rMS-RPBEl predicts that In3Al2NAs4 (Imm2) has a DOS near E_F (about ±0.2 eV) of 0.020 states/eV per atom.
r2SCAN predicts that PtZn2 (P-3m1) has a DOS near E_F (about ±0.2 eV) of 0.369 states/eV per atom and a mean Fermi speed of 8.685 10⁵ m/s.
MS0 predicts that Ca2Cu2SiGe (P-6m2) (in the Ca2Zn2SiGe lattice) has a DOS near E_F (about ±0.2 eV) of 0.798 states/eV per atom.
HSE06 gives SrZnSi (P63/mmc) (in the BaZnSi lattice) a DOS near E_F (about ±0.2 eV) of 0.177 states/eV per atom.
HSE06 predicts that Zr2VGa3 (R-3m) has a DOS near E_F (about ±0.2 eV) of 0.374 states/eV per atom, a spin polarization P close to the Fermi level of 8.95 %, a G_H of 91.82 GPa, an aggregate Young's modulus Y (VRH) of 219.7 GPa, a C11 of 228.2 GPa and a C12 of 56.33 GPa.
HSE06 predicts that Sc2AuIn (P4/mmm) has a DOS near E_F (about ±0.2 eV) of 0.394 states/eV per atom.
OFR2 predicts that BaMg3La2 (P4/mmm) (-3% [110] uniaxial strain) has a DOS near E_F (about ±0.2 eV) of 0.946 states/eV per atom, a strain energy per atom of 4.470 meV/atom and a uniaxial tensile stress (negative in compression) of -1.370 GPa.
PBEsol predicts that LaPtSn3 (I4mm) has a DOS near E_F (about ±0.2 eV) of 0.304 states/eV per atom.